Calculated properties

| crystal | space group | case | method | remark | result |
|---|---|---|---|---|---|
| VSi2 | P6_222 | silicon atoms randomly occupying vanadium lattice sites, 12.2 defects per 100 lattice sites, i.e. 37% of the V sublattice | PBEsol | the lattice partly rebuilt itself on relaxing; not fully relaxed | smallest nearest-neighbour separation between vanadium atoms 3.02 angstrom; minimum V–Si nearest-neighbor distance 2.37 angstrom; smallest nearest-neighbour separation between silicon atoms 2.29 angstrom |
| VAl3 | I4/mmm | vanadium atoms randomly occupying aluminum lattice sites, D022 structure, 6.2 per 100 lattice sites, or 8% of the Al sites, begun with parallel moments | PBEsol | - | smallest nearest-neighbour separation between vanadium atoms 2.31 angstrom; minimum V–Al nearest-neighbor distance 2.57 angstrom; smallest nearest-neighbour separation between aluminum atoms 2.61 angstrom |